Computed values

DFT (r2SCAN) predicts that intermetallic PdZnAl3 [Cmce] has a Re(ε) at 633 nm of -18 and an optical dielectric constant (imaginary part, 633 nm) of 46.

r2SCAN+rVV10 gives intermetallic LaBi3 [I4/mmm] a Re(ε) at 633 nm of -10 and an optical dielectric constant (imaginary part, 633 nm) of 16.